| compound | symmetry | case | functional | AMSET input high-frequency relative permittivity |
|---|---|---|---|---|
| HfSnS3 | Pnma | - | perturbation theory (r2SCAN) | 7.9 |
| BiS₂ | C2/m | - | perturbation theory (r2SCAN) | 12.0 |
| Ca3PbSe4 | Pm-3m | - | perturbation theory (r2SCAN) | 7.9 |
| SrP₂ | P2₁/c | - | perturbation theory (r2SCAN) | 8.5 |
| Ba₄In₆O₁₃ | Iba2 | - | perturbation theory (r2SCAN) | 4.3 |
| Ca₂ZnP₂ | Cmc2₁ | - | perturbation theory (r2SCAN) | 8.4 |
| CdBeTe₂ | I-42d | - | perturbation theory (r2SCAN) | 7.4 |
| AgMg2GaS4 | Pmn21 | temperature: 600, bands: hse06, carriers: holes, doping: 19 | perturbation theory (r2SCAN) | 4.7 |
| Rb₂TeS | Pnma | - | perturbation theory (r2SCAN) | 4.2 |
| Al₂GeTe | I-42d | - | perturbation theory (r2SCAN) | 10.0 |
| chalcopyrite CuBS₂ | - | - | perturbation theory (r2SCAN) | 7.8 |
| Na₂ZnO₂ | P2₁/c | - | perturbation theory (r2SCAN) | 3.3 |
| orthorhombic BaCu₂Se₂ | - | - | perturbation theory (r2SCAN) | 9.0 |
| BaTeS3 | Pnma | - | perturbation theory (r2SCAN) | 5.9 |
| NaP | P2₁2₁2₁ | - | perturbation theory (r2SCAN) | 7.0 |
| TlTeI₃ | P2₁/c | temperature: 900, bands: hse06, carriers: holes, doping: 19 | perturbation theory (r2SCAN) | 7.2 |